DFT results

Within DFT-r2SCAN, K2BaIrO5 (Immm, #71) is found to have a nearest-neighbour bond length d(Ir–O) of 1.93 Å, a nearest-neighbour bond length d(K–O) of 2.69 Å and a nearest-neighbour bond length d(Ba–O) of 2.84 Å.
V3Cr2Co (P4/mmm) was studied in DFT-r2SCAN, where its nearest-neighbour bond length d(V–Cr) equals 2.51 Å and its nearest-neighbour bond length d(V–Co) equals 2.52 Å.
C10H12CoN2O8S2 (C2/c, #15) was studied in r2SCAN+rVV10, where its nearest-neighbour bond length d(H–O) equals 0.98 Å, its nearest-neighbour bond length d(H–C) equals 1.08 Å, its nearest-neighbour bond length d(N–C) equals 1.34 Å, its nearest-neighbour bond length d(O–S) equals 1.46 Å and its nearest-neighbour bond length d(Co–O) equals 2.04 Å.
YMnInTe3 (Cmcm) was studied in r2SCAN+rVV10, where its nearest-neighbour bond length d(Mn–Te) equals 2.69 Å, its nearest-neighbour bond length d(Y–Te) equals 3.08 Å and its nearest-neighbour bond length d(In–Te) equals 3.48 Å.
ScTiFe2 (P4/mmm) was studied in DFT-r2SCAN, where its nearest-neighbour bond length d(Ti–Fe) equals 2.60 Å and its nearest-neighbour bond length d(Sc–Fe) equals 2.84 Å.
Co3Ni (I4/mmm) was studied in DFT-r2SCAN, where its nearest-neighbour Co–Co distance equals 2.47 Å and its nearest-neighbour bond length d(Co–Ni) equals 2.47 Å.
BaHfS3 (barium hafnium sulfide) (C2/m, #12) was studied in r2SCAN+rVV10, where its nearest-neighbour bond length d(Hf–S) equals 2.53 Å and its nearest-neighbour bond length d(Ba–S) equals 3.17 Å.
TiCrSi4 (P2, #3) was studied in DFT-r2SCAN, where its nearest-neighbour bond length d(Cr–Si) equals 2.44 Å, its nearest-neighbour Si–Si distance equals 2.46 Å and its nearest-neighbour bond length d(Ti–Si) equals 2.51 Å.
Within DFT-r2SCAN, PuPb3 (Pm-3m) is found to have a nearest-neighbour bond length d(Pu–Pb) of 3.44 Å.
In2SnI2Br2 (C2/m, #12) was studied in r2SCAN+rVV10, where its nearest-neighbour bond length d(Sn–Br) equals 2.98 Å, its nearest-neighbour bond length d(Sn–I) equals 3.15 Å and its nearest-neighbour bond length d(In–I) equals 3.27 Å.
Tb6NiBr10 (P-1) was studied in r2SCAN+rVV10, where its nearest-neighbour bond length d(Tb–Ni) equals 2.60 Å and its nearest-neighbour bond length d(Tb–Br) equals 2.80 Å.
Within r2SCAN+rVV10, C7H8O2 (P21/c, #14) is found to have a nearest-neighbour bond length d(C–H) of 1.08 Å, a nearest-neighbour bond length d(C–O) of 1.22 Å and a nearest-neighbour C–C distance of 1.47 Å.
Within DFT-r2SCAN, Ag8TiS6 (Pmn21) is found to have a nearest-neighbour bond length d(Ti–S) of 2.28 Å and a nearest-neighbour bond length d(Ag–S) of 2.43 Å.
YPd6Cu6 (Immm, #71) was studied in DFT-r2SCAN, where its nearest-neighbour Cu–Cu distance equals 2.47 Å, its nearest-neighbour bond length d(Pd–Cu) equals 2.57 Å and its nearest-neighbour bond length d(Y–Pd) equals 2.93 Å.
Within DFT-r2SCAN, Y2TaRh4Ge3 (P-4m2, #115) is found to have a nearest-neighbour bond length d(Rh–Ge) of 2.45 Å, a nearest-neighbour bond length d(Ta–Rh) of 2.54 Å and a nearest-neighbour bond length d(Y–Ge) of 3.12 Å.
Within DFT-r2SCAN, Co2RhPd (P4/mmm) is found to have a nearest-neighbour bond length d(Co–Rh) of 2.59 Å and a nearest-neighbour bond length d(Co–Pd) of 2.65 Å.
Within DFT-r2SCAN, CaLaPd2As2 (P-3m1, #164) is found to have a nearest-neighbour bond length d(Pd–As) of 2.49 Å, a nearest-neighbour bond length d(Ca–Pd) of 3.17 Å and a nearest-neighbour bond length d(La–As) of 3.21 Å.
Within r2SCAN+rVV10, SrTe3 (Pnma, #62) is found to have a nearest-neighbour Te–Te distance of 2.81 Å and a nearest-neighbour bond length d(Sr–Te) of 3.34 Å.
Within r2SCAN+rVV10, Rb2KAg3Bi2 (R-3m, #166) is found to have a nearest-neighbour bond length d(Ag–Bi) of 2.80 Å, a nearest-neighbour bond length d(Rb–Bi) of 3.63 Å and a nearest-neighbour bond length d(K–Bi) of 4.03 Å.
Within r2SCAN+U+rVV10, Mn2TeI8 (C2/m, #12) is found to have a nearest-neighbour bond length d(Mn–I) of 2.63 Å and a nearest-neighbour bond length d(Te–I) of 2.98 Å.
RbK2Cu2Cl7 (I4/mmm) was studied in r2SCAN+rVV10, where its nearest-neighbour bond length d(Cu–Cl) equals 2.36 Å, its nearest-neighbour bond length d(K–Cl) equals 3.09 Å and its nearest-neighbour bond length d(Rb–Cl) equals 3.37 Å.
Within r2SCAN+rVV10, KScBr4 (C2/c, #15) is found to have a nearest-neighbour bond length d(Sc–Br) of 2.53 Å and a nearest-neighbour bond length d(K–Br) of 3.16 Å.
SrV2O6 (strontium metavanadate) (C2/m, #12) was studied in DFT-r2SCAN, where its nearest-neighbour bond length d(V–O) equals 1.66 Å and its nearest-neighbour bond length d(Sr–O) equals 2.46 Å.
CH6Cl5Hg2N3 (C2221, #20) was studied in r2SCAN+rVV10, where its nearest-neighbour bond length d(N–H) equals 1.01 Å, its nearest-neighbour bond length d(C–N) equals 1.33 Å and its nearest-neighbour bond length d(Hg–Cl) equals 2.34 Å.
PtC2N2H8Cl2 (P-1, #2) was studied in r2SCAN+rVV10, where its nearest-neighbour bond length d(N–H) equals 1.02 Å, its nearest-neighbour bond length d(H–C) equals 1.09 Å, its nearest-neighbour bond length d(N–Pt) equals 2.04 Å and its nearest-neighbour bond length d(Pt–Cl) equals 2.33 Å.
Zr3Ni5 (P4/mmm, #123) was studied in DFT-r2SCAN, where its nearest-neighbour bond length d(Zr–Ni) equals 2.58 Å.
Within r2SCAN+rVV10, C16H14CaO8 (C2/c, #15) is found to have a nearest-neighbour bond length d(H–O) of 0.97 Å, a nearest-neighbour bond length d(H–C) of 1.08 Å, a nearest-neighbour bond length d(C–O) of 1.22 Å, a nearest-neighbour C–C distance of 1.38 Å and a nearest-neighbour bond length d(Ca–O) of 2.35 Å.
Ru2MnAl (P4/mmm, #123) was studied in DFT-r2SCAN, where its nearest-neighbour bond length d(Ru–Al) equals 2.58 Å and its nearest-neighbour bond length d(Ru–Mn) equals 2.58 Å.
Within r2SCAN+rVV10, Tl2TcBr2Cl4 (I4/mmm, #139) is found to have a nearest-neighbour bond length d(Tc–Cl) of 2.35 Å, a nearest-neighbour bond length d(Tc–Br) of 2.51 Å and a nearest-neighbour bond length d(Tl–Br) of 3.48 Å.
Within DFT-r2SCAN, Tl2Ra2Cu2HgO8 (I4mm, #107) is found to have a nearest-neighbour bond length d(Cu–O) of 1.95 Å, a nearest-neighbour bond length d(Tl–O) of 1.98 Å, a nearest-neighbour bond length d(Hg–O) of 2.07 Å and a nearest-neighbour bond length d(Ra–O) of 2.68 Å.
Tl2MnPuCl8 (P-1, #2) was studied in r2SCAN+U, where its nearest-neighbour bond length d(Mn–Cl) equals 2.43 Å, its nearest-neighbour bond length d(Pu–Cl) equals 2.57 Å and its nearest-neighbour bond length d(Tl–Cl) equals 3.05 Å.
C14H12O2 (P-1, #2) was studied in r2SCAN+rVV10, where its nearest-neighbour bond length d(C–H) equals 1.08 Å, its nearest-neighbour bond length d(C–O) equals 1.21 Å and its nearest-neighbour C–C distance equals 1.38 Å.